With r2SCAN+rVV10, we obtain for Ge2TeSe (space group Pmc2_1, no. 26) an electron DOS mass mde of 0.56 m_e, a conduction band effective density of states Nc at 300 K of 1e+19 cm^-3, an energy of the next conduction band above the lowest one of 0.10 eV, an effective mass of a hole (m*h) of 0.21 m_e, a density of states effective mass of holes of 1.0 m_e and a valence-band effective DOS at 300 K of 2.5e+19 cm^-3.
Calculations on PbNaF3 (space group R3c, no. 161) with DFT-r2SCAN yield an electron DOS mass mde of 1.6 m_e, a conduction band effective density of states Nc at 300 K of 5.1e+19 cm^-3, an energy of the next conduction band above the lowest one of 0.70 eV, an effective mass of a hole (m*h) of 5.0 m_e, a density of states effective mass of holes of 11 m_e and a valence-band effective DOS at 300 K of 9.3e+20 cm^-3.
Calculations on Ca3Fe2O5Cl2 (space group I4/mmm) with r2SCAN+U+rVV10 yield an electron DOS mass mde of 30 m_e, a conduction band effective density of states Nc at 300 K of 4.1e+21 cm^-3, an energy of the next same-spin conduction band above the lowest conduction band of 0.00 eV, an effective mass of a hole (m*h) of 1.1 m_e, a density of states effective mass of holes of 4.1 m_e and a valence-band effective DOS at 300 K of 2.1e+20 cm^-3.
With DFT-r2SCAN, we obtain for Bi2Ge2O7 (space group C2/m, no. 12) an electron DOS mass mde of 0.55 m_e, a conduction band effective density of states Nc at 300 K of 1e+19 cm^-3, an energy of the next conduction band above the lowest one of 1.80 eV, an effective mass of a hole (m*h) of 1.3 m_e, a density of states effective mass of holes of 2.3 m_e and a valence-band effective DOS at 300 K of 9e+19 cm^-3.
Calculations on Ga5Ho3O12 garnet with DFT-r2SCAN yield an electron DOS mass mde of 0.33 m_e, a conduction band effective density of states Nc at 300 K of 4.8e+18 cm^-3, an energy of the next conduction band above the lowest one of 1.26 eV, an effective mass of a hole (m*h) of 5.5 m_e, a density of states effective mass of holes of 14 m_e and a valence-band effective DOS at 300 K of 1.3e+21 cm^-3.
With r2SCAN+U, we obtain for NiAsO4 (space group I4_1md, no. 109) an electron DOS mass mde of 4.5 m_e, a conduction band effective density of states Nc at 300 K of 2.4e+20 cm^-3, an energy of the next same-spin conduction band above the lowest conduction band of 0.00 eV, an absolute energy difference between the majority- and minority-spin conduction band edges of 1.28 eV, an effective mass of a hole (m*h) of 3.3 m_e and a density of states effective mass of holes of 3.0 m_e.
Calculations on Ba6N3ClF2 (space group P-3m1, no. 164) with r2SCAN+rVV10 yield an electron DOS mass mde of 1.4 m_e, a conduction band effective density of states Nc at 300 K of 4.1e+19 cm^-3, an energy of the next conduction band above the lowest one of 0.16 eV, an effective mass of a hole (m*h) of 4.6 m_e, a density of states effective mass of holes of 7.9 m_e and a valence-band effective DOS at 300 K of 5.6e+20 cm^-3.
Calculations on TlRuHF6 (space group P1, no. 1) with DFT-r2SCAN yield an electron DOS mass mde of 29 m_e, a conduction band effective density of states Nc at 300 K of 3.8e+21 cm^-3, an energy of the next same-spin conduction band above the lowest conduction band of 0.27 eV, an effective mass of a hole (m*h) of 24 m_e, a density of states effective mass of holes of 15 m_e and a valence-band effective DOS at 300 K of 1.5e+21 cm^-3.
With r2SCAN+rVV10, we obtain for C3H12N12O2 (space group P-1, no. 2) an electron DOS mass mde of 9.0 m_e, a conduction band effective density of states Nc at 300 K of 6.7e+20 cm^-3, an energy of the next conduction band above the lowest one of 0.03 eV, an effective mass of a hole (m*h) of 11 m_e, a density of states effective mass of holes of 11 m_e and a valence-band effective DOS at 300 K of 9.5e+20 cm^-3.
Calculations on ReYbO3 (space group Pnma, no. 62) with DFT-r2SCAN yield an electron DOS mass mde of 1.7 m_e, a conduction band effective density of states Nc at 300 K of 5.7e+19 cm^-3, an energy of the next same-spin conduction band above the lowest conduction band of 0.12 eV, a density of states effective mass of holes of 40 m_e, a valence-band effective DOS at 300 K of 6.4e+21 cm^-3 and a ΔE to next VB (same spin) of 0.00 eV.
Calculations on K4As3 (space group Cmcm) with r2SCAN+rVV10 yield an electron DOS mass mde of 1.6 m_e, a conduction band effective density of states Nc at 300 K of 5.2e+19 cm^-3, an energy of the next same-spin conduction band above the lowest conduction band of 0.00 eV, an effective mass of a hole (m*h) of 1.6 m_e, a density of states effective mass of holes of 1.7 m_e and a valence-band effective DOS at 300 K of 5.4e+19 cm^-3.
With DFT-r2SCAN, we obtain for Cu6Cs7F19 (space group P2_1/c, no. 14) an electron DOS mass mde of 20 m_e, a conduction band effective density of states Nc at 300 K of 2.2e+21 cm^-3, an energy of the next same-spin conduction band above the lowest conduction band of 0.00 eV, an effective mass of a hole (m*h) of 12 m_e, a density of states effective mass of holes of 8.9 m_e and a valence-band effective DOS at 300 K of 6.6e+20 cm^-3.
With DFT-r2SCAN, we obtain for Ca3P4O13 (space group C2/c) an electron DOS mass mde of 0.52 m_e, a conduction band effective density of states Nc at 300 K of 9.5e+18 cm^-3, an energy of the next conduction band above the lowest one of 0.98 eV, an effective mass of a hole (m*h) of 13 m_e, a density of states effective mass of holes of 11 m_e and a valence-band effective DOS at 300 K of 9.3e+20 cm^-3.
With r2SCAN+rVV10, we obtain for C18H12N4 (space group P-1, no. 2) an electron DOS mass mde of 3.3 m_e, a conduction band effective density of states Nc at 300 K of 1.5e+20 cm^-3, an energy of the next conduction band above the lowest one of 1.02 eV, an effective mass of a hole (m*h) of 0.86 m_e, a density of states effective mass of holes of 2.8 m_e and a valence-band effective DOS at 300 K of 1.2e+20 cm^-3.
Calculations on AlRuNbMg (space group F-43m, no. 216) with DFT-r2SCAN yield an electron DOS mass mde of 0.72 m_e, a conduction band effective density of states Nc at 300 K of 1.5e+19 cm^-3, an energy of the next conduction band above the lowest one of 0.77 eV, an effective mass of a hole (m*h) of 0.56 m_e, a density of states effective mass of holes of 3.2 m_e and a valence-band effective DOS at 300 K of 1.4e+20 cm^-3.
Calculations on Rb4H3Cl (space group Cmmm, no. 65) with r2SCAN+rVV10 yield an electron DOS mass mde of 0.95 m_e, a conduction band effective density of states Nc at 300 K of 2.3e+19 cm^-3, an energy of the next conduction band above the lowest one of 0.28 eV, an effective mass of a hole (m*h) of 1.4 m_e, a density of states effective mass of holes of 2.2 m_e and a valence-band effective DOS at 300 K of 8.3e+19 cm^-3.